Computed values

Crystal & Method & Remark & Energy per atom to add monolayer 1 from the unstrained bulk metal (negative if it wets) [eV] & Energy per atom to add monolayer 2 from the unstrained bulk metal [eV] & Change in surface energy from the first monolayer, against the bulk metal [J/m²] \\
\hline
pseudomorphic Pt on bare cubic TaN(100) & r2SCAN+rVV10 & this method missed its lab check on wetting; depends on the slab's thickness, as the crystal is unstable; includes a change of the substrate itself; a soft, vacancy-free slab, unlike the real crystal & -0.04 & 0.52 & -0.07 \\